Calculated properties

compound, symmetry, case, functional, remark, result
NaAlS2, #164, -, r2SCAN meta-GGA, -, computed smallest direct gap 3.782 eV
Sc3Ru2Ir, P4/mmm, -, r2SCAN meta-GGA, -, resistivity from phonons at 300 K (in the basal plane) 5.354 μΩ cm; resistivity from phonons at 300 K (along c) 4.785 μΩ cm; electron-phonon coupling constant λ 0.222; electrons' mean free path at 300 K 18.31 nm
Mo3Co3Al2, #155, -, HSE06 hybrid DFT, without LO-TO splitting, top optical phonon 335 cm⁻¹
YCuS2, #166, -, HSE06 hybrid DFT, -, computed smallest direct gap 3.703 eV
VZnGa2, #123, -, HSE06 hybrid DFT, -, energy of formation -0.2 eV per atom
Na2BaSiTe4, I-42m, -, PET-OMAD-S+D3(BJ) (machine-learned potential), without LO-TO splitting, top optical phonon 351 cm⁻¹
AuPbAs, #160, -, GW (G0W0 from r²SCAN), -, computed smallest direct gap 0.804 eV
Sc6O, P-31m, -4.5% uniaxial strain along [0001], DFT (PBEsol), -, volume 20 Å³ per atom
Pt2Si3Ge, #6, -, vdW-DF3-opt2, -, computed band gap 0.0 eV
Au2Bi2O2SSe, #99, -, r²SCAN+rVV10, -, density 10.93 g/cm³; mean distance to the nearest neighbour 2.539 Å; lattice constant a 3.917 Å; lattice constant c 9.459 Å; mean distance from the Au site to its 8 nearest neighbours 2.772 Å
NaBaLaBr6, #143, -, DFT (PBEsol), -, shear modulus (Hill average) 14.15 GPa; Young's modulus (Hill average) 36.87 GPa; elastic constant C11 46.59 GPa; elastic constant C12 20.77 GPa; elastic constant C13 25.22 GPa
BaSrIn4O8, #6, -, MACE-MPA-0 (machine-learned potential), -, shear modulus (Hill average) 39.03 GPa; Young's modulus (Hill average) 102.7 GPa; highest zone-centre vibration of the computed cell 532.6 cm⁻¹; energy of mixing from BaIn2O4 and SrIn2O4 in the P21/m structure 8.572 meV/atom; Poisson's ratio (Hill average) 0.315; longitudinal speed of sound in a polycrystal 4.870 km/s